| crystal | symmetry | theory | ε″ (interband, 0.5 eV) | ε″ (interband, 0.75 eV) | ε″ (interband, 1 eV) | ε″ (interband, 1.25 eV) | ε″ (interband, 1.5 eV) | ε″ (interband, 2 eV) |
|---|---|---|---|---|---|---|---|---|
| tetragonal Ti$_4$Nb$_2$In$_2$C (titanium niobium indium carbide) | I4/mmm | r2SCAN meta-GGA | 32 | 34 | 32 | 31 | 25 | 21 |